Computed values

We ran HISS+SOC on the (11-20) facet of MgSe3TeZn3 (#160) (8.2 Å thick film) (remark: doubtful: it includes the strain energy of another functional's geometry) and found that its surface energy is 0.37 J m⁻².